Calculated properties

We ran r2SCAN meta-GGA on a (100) surface slab of TaGa₂Al (approximately 11 Å in thickness, {110}-oriented with respect to the parent tetragonal axes) and found that its E_vac − E_F is 4.31 eV.